When a gallium-on-cadmium antisite defect in AgCd₂GaSe₄ [#121] (in the growth that favours it most) is calculated with r2SCAN+rVV10 with HSE06 band edges, the formation energy with Fermi level at valence band top (charge +1) is -0.55 eV and the formation energy with Fermi level at valence band top (charge 0) is 0.88 eV.
We ran r2SCAN on a neutral vacant gallium site in CuPt-ordered GaAs₀.₅P₀.₅ (site 3a at 0 0 0, Ga-rich) and found that its unrelaxed formation energy is 4.25 eV.